1. low-density non-crystalline InGaZnO$_4$ (mass density 5.24 g/cm³), 96 O atoms, quenched structure 1, no defects: HSE06 on r2SCAN geometries (remark: such values missed their lab check; a learned potential made the glass) avg. ¹⁷O QCC magnitude (C_Q, all sites) 4.34 MHz, average magnitude of C_Q(¹⁷O) for the 67 O atoms bonded to 3 metals 5.02 MHz, average magnitude of C_Q(¹⁷O) for the 29 O atoms bonded to 4 metals 2.78 MHz